Computed values

Formula, Case, Functional, Remark, Energy with respect to 0.625 BaTiO₃ + 0.375 NdAlO₃ in their perovskite phases [meV per formula unit]
perovskite-type BaTiO₃ in which neodymium replaces 3 of the barium atoms and aluminum replaces 3 of the titanium atoms in 8 formula units, "one quasi-random cell, stress-free", r2SCAN+rVV10, not checked against measurements, 231.9